CdMgZn3O5 in P1 (+2.4% uniaxial strain along [010]) was studied in r2SCAN meta-GGA, where its strain energy equals 2.320 meV/atom and its uniaxial stress (tension positive) equals 2.515 GPa.

rhombohedral CdS in R3m (-1.5% uniaxial strain along [1-100]) was studied in Stillinger-Weber (force field), where its strain energy equals 1.878 meV/atom and its uniaxial stress (tension positive) equals -1.605 GPa.

Within rev-vdW-DF2, CdI2-type SiS<sub>2</sub> in P-3m1 (+2.25% shear strain between [0001] and [11-20]) is found to have a strain energy of 0.312 meV/atom and a shear stress τ of 0.244 GPa.

Within MACE-MPA-0 (machine-learned potential), monoclinic In<sub>6</sub>NSb<sub>2</sub>PAs<sub>2</sub> in Cm (+2.4% biaxial strain in the (001) plane) is found to have a strain energy of 7.373 meV/atom and an average in-plane stress (σ<sub>xx</sub> + σ<sub>yy</sub>)/2 (tensile > 0) of 1.730 GPa.

Within r2SCAN meta-GGA, orthorhombic PtSnO<sub>4</sub> in Cmmm (-1.5% biaxial strain in the (100) plane) is found to have a strain energy of 10.09 meV/atom and an average in-plane stress (σ<sub>xx</sub> + σ<sub>yy</sub>)/2 (tensile > 0) of -9.708 GPa.

Within GGA-PBEsol, rhombohedral AlGa<sub>4</sub>In<sub>2</sub>Sb<sub>7</sub> in R3m (+4.5% biaxial strain in the (11-20) plane) is found to have a strain energy of 34.06 meV/atom and an average in-plane stress (σ<sub>xx</sub> + σ<sub>yy</sub>)/2 (tensile > 0) of 3.819 GPa.

monoclinic PdNiK<sub>4</sub>S<sub>4</sub> in C2/m (-3.6% biaxial strain in the (001) plane) was studied in r2SCAN meta-GGA, where its strain energy equals 13.17 meV/atom and its average in-plane stress (σ<sub>xx</sub> + σ<sub>yy</sub>)/2 (tensile > 0) equals -2.556 GPa.

Within r2SCAN meta-GGA, monoclinic In<sub>4</sub>AlGa<sub>5</sub>As<sub>8</sub>Bi<sub>2</sub> in C2 (+0.75% shear strain between [010] and [100]) is found to have a strain energy of 0.191 meV/atom and a shear stress τ of 0.308 GPa.

Within GAM, Hg3Zn3SSe5 in P3m1 (+1.2% biaxial strain in the (0001) plane) is found to have a strain energy of 1.623 meV/atom and an average in-plane stress (σ<sub>xx</sub> + σ<sub>yy</sub>)/2 (tensile > 0) of 0.895 GPa.

Within PET-OMat-S (machine-learned potential), trigonal Al<sub>2</sub>FeV<sub>3</sub>C<sub>2</sub> in P3m1 (-2% biaxial strain in the (0001) plane) is found to have a strain energy of 10.13 meV/atom and an average in-plane stress (σ<sub>xx</sub> + σ<sub>yy</sub>)/2 (tensile > 0) of -7.314 GPa.

Within r²SCAN+D3(BJ), monoclinic benzene (C<sub>6</sub>H<sub>6</sub>) (+1.5% biaxial strain in the (001) plane) is found to have a strain energy of 0.152 meV/atom and an average in-plane stress (σ<sub>xx</sub> + σ<sub>yy</sub>)/2 (tensile > 0) of 0.185 GPa.

Within r2SCAN meta-GGA, hexagonal ZrO (+1.5% biaxial strain in the (0001) plane, other dimensions held) (remark: doubtful) is found to have a strain energy of 7.966 meV/atom.

orthorhombic HgCu<sub>2</sub>SiO<sub>4</sub> in Pmn2<sub>1</sub> (-1.5% uniaxial strain along [010]) was studied in r2SCAN meta-GGA, where its strain energy equals 0.599 meV/atom and its uniaxial stress (tension positive) equals -0.991 GPa.

beta-PbO2 in P42/mnm (+1.5% shear strain between [001] and [110]) was studied in r2SCAN meta-GGA, where its strain energy equals 0.485 meV/atom and its shear stress τ equals 0.711 GPa.

Within MACE-MPA-0 (machine-learned potential), trigonal WNb<sub>2</sub>Si<sub>3</sub>C<sub>6</sub> in P3m1 (+2.25% shear strain between [11-20] and [0001]) is found to have a strain energy of -0.054 meV/atom and a shear stress τ of 0.259 GPa.

4H-ZnS (+2% uniaxial strain along [0001], other dimensions held) was studied in SevenNet-l3i5 (machine-learned potential), where its strain energy equals 3.102 meV/atom and its uniaxial stress (tension positive) equals 2.417 GPa.

monoclinic Al<sub>2</sub>Ga<sub>2</sub>N<sub>3</sub>P in Cm (+2% uniaxial strain along [001]) was studied in PET-OMat-S (machine-learned potential), where its strain energy equals 2.857 meV/atom and its uniaxial stress (tension positive) equals 3.467 GPa.

Within MACE-MPA-0 (machine-learned potential), orthorhombic RuNb<sub>11</sub> in Immm (-3% uniaxial strain along [010]) is found to have a strain energy of 11.88 meV/atom and a uniaxial stress (tension positive) of -6.965 GPa.

tetragonal Co<sub>2</sub>ZrGe<sub>3</sub> in I4/mmm (-3% biaxial strain in the (001) plane, other dimensions held) was studied in PET-OMat-S (machine-learned potential), where its strain energy equals 26.61 meV/atom and its average in-plane stress (σ<sub>xx</sub> + σ<sub>yy</sub>)/2 (tensile > 0) equals -9.856 GPa.

Within GGA-PBEsol, β-tridymite SiO2 in P63/mmc (+1.2% shear strain between [1-100] and [0001]) is found to have a strain energy of 0.346 meV/atom and a shear stress τ of 0.527 GPa.

Ti2CN in C2/m (-1.5% uniaxial strain along [100]) was studied in GFN1-xTB (tight binding), where its strain energy equals 2.030 meV/atom and its uniaxial stress (tension positive) equals -4.974 GPa.

Tl3GaAlSb5 in Imm2 (+1.6% biaxial strain in the (010) plane) was studied in PET-OMat-S (machine-learned potential), where its strain energy equals 3.673 meV/atom and its average in-plane stress (σ<sub>xx</sub> + σ<sub>yy</sub>)/2 (tensile > 0) equals 1.035 GPa.

triclinic Al<sub>4</sub>Mg<sub>4</sub>CaSrN<sub>8</sub> in P1 (+0.75% biaxial strain in the (001) plane) was studied in r2SCAN meta-GGA, where its strain energy equals 1.096 meV/atom and its average in-plane stress (σ<sub>xx</sub> + σ<sub>yy</sub>)/2 (tensile > 0) equals 2.093 GPa.

cubic HfSiO<sub>4</sub> in F-43m (+1.2% uniaxial strain along [110]) was studied in SCAN+rVV10, where its strain energy equals 0.732 meV/atom and its uniaxial stress (tension positive) equals 0.807 GPa.